{"formula": "cubic diamond (carbon)", "case": "(111) surface, 4.1 Å film with H-terminated surfaces", "xc": "DFT-HSE06", "ionization potential (IP) [eV]": 4.79}
{"formula": "CdZn4S4Se", "sg": "R3m", "case": "(11-20) surface, 7.9 Å film", "xc": "DFT-PBE", "ionization potential (IP) [eV]": 5.93}
{"formula": "In2AlP2As", "sg": "P3m1", "case": "(11-20) surface, 8.3 Å film", "xc": "HSE06@PBE", "ionization potential (IP) [eV]": 5.70}
{"formula": "ZrSn3Se8", "sg": "P-3m1", "case": "sheet, 2 layers", "xc": "r2SCAN+D3(BJ)", "ionization potential (IP) [eV]": 6.37}